Simulation summary

At the PET-OMat-S (machine-learned potential) level, GeSb2SeTe3 (space group Imm2) (at 3 GPa) shows an atomic volume of 29.3 Å3/atom.